- CoPt3Pd8Ni4 (R3m): MACE-MPA-0 (machine-learned potential) (remark: doubtful: the cell and its end members may not have kept one structure) ΔE_mix vs. R3m CoPd2Ni and R3m PtPd2Ni 1.352 meV atom⁻¹